Simulation summary

## anatase TiO2
MACE-MPA-0 (machine-learned potential) results
second-order elastic constant C44: 53.41 GPa
ν_H: 0.357
longitudinal sound velocity v_l (polycrystalline): 8.175 km s⁻¹
transverse acoustic velocity v_T in polycrystalline form: 3.857 km s⁻¹
Debye temperature (elastic): 567.5 K
expt.: TiO2 (phase not stated): Debye temperature 760 K (calorimetric, low-temperature limit); TiO2 (rutile, P42/mnm): longitudinal speed of sound 9.26 km/s (polycrystal, Hill average from single-crystal data), transverse speed of sound 5.14 km/s (polycrystal); TiO2 (tetragonal): Poisson's ratio 0.268 (polycrystal, 293 K)